Calculated properties

Calculations on a normal Hf-O bond at the orthorhombic Hf₀.₅Zr₀.₅O₂(100)/amorphous SiO₂ interface (0.2 Å into the orthorhombic Hf0.5Zr0.5O2 from interface 1, total charge 0, reaction: among the atoms of Hf-O + HF, a step that breaks Zr-O, Hf-O, Hf-O, Hf-O, Si-O and F-H and forms Zr-O, Hf-O, Hf-O, Si-F and O-H) with r2SCAN + harmonic transition-state theory (remark: one path at one site in one model; a more direct path may be much lower; an end point may not be fully relaxed; only H's modes are counted, with one too many at the saddle; no tunnelling; not checked against measurements) yield a kinetic isotope effect on the forward rate, hydrogen over deuterium (at 125 °C) of 2.1 and a kinetic isotope effect on the forward rate, hydrogen over deuterium (at 400 °C) of 1.6.
With r2SCAN + harmonic transition-state theory, we obtain for an As dangling bond (backed by two Ga and one Al) near the interface of Al2O3 on As-terminated GaAs(001) (1.0 Å into the GaAs from interface 2, the lower As-terminated (001) face of GaAs against Al2O3, total charge 0, reaction: As-H + H′2 → As-H′ + HH′) (remark: one path at one site in one model; only H's modes are counted; no tunnelling; not checked against measurements) a kinetic isotope effect on the forward rate, hydrogen over deuterium (at 125 °C) of 2.6, a kinetic isotope effect on the forward rate, hydrogen over deuterium (at 400 °C) of 2.2, a kinetic isotope effect on the reverse rate, hydrogen over deuterium (at 125 °C) of 2.7 and a kinetic isotope effect on the reverse rate, hydrogen over deuterium (at 400 °C) of 2.2.
Calculations on a Ge dangling bond (backed by three Ge) near the interface of Al2O3 on Ge(001) (0.7 Å into the Ge from interface 1, the upper (001) face of Ge against Al2O3, total charge 0, reaction: Ge• + NH3 → Ge-NH2 + H) with r2SCAN + harmonic transition-state theory (remark: one path at one site in one model; the bonds that change differ from those named; the released atom ends up bonded, not free; a carrier stays in the bands, so the reacting atoms have another charge; only H's modes are counted, with one too many at the saddle; no tunnelling; not checked against measurements) yield a kinetic isotope effect on the forward rate, hydrogen over deuterium (at 125 °C) of 1.1, a kinetic isotope effect on the forward rate, hydrogen over deuterium (at 400 °C) of 1.0, a kinetic isotope effect on the reverse rate, hydrogen over deuterium (at 125 °C) of 0.8 and a kinetic isotope effect on the reverse rate, hydrogen over deuterium (at 400 °C) of 0.8.
Calculations on a missing O atom near the SiO₂-on-4H-SiC interface on the polar faces (model 3) (0.6 Å into the amorphous SiO2 from interface 2, the C face, (000-1), of 4H-SiC against SiO2, total charge 0, reaction: Si-C + H2O → Si-OH + H-C) with r2SCAN + harmonic transition-state theory (remark: one path at one site in one model; the bonds that change differ from those named; may include a change elsewhere in the stack; only H's modes are counted, with one too many at the saddle; no tunnelling; not checked against measurements) yield a kinetic isotope effect on the forward rate, hydrogen over deuterium (at 125 °C) of 2.0, a kinetic isotope effect on the forward rate, hydrogen over deuterium (at 400 °C) of 1.4, a kinetic isotope effect on the reverse rate, hydrogen over deuterium (at 125 °C) of 1.5 and a kinetic isotope effect on the reverse rate, hydrogen over deuterium (at 400 °C) of 1.3.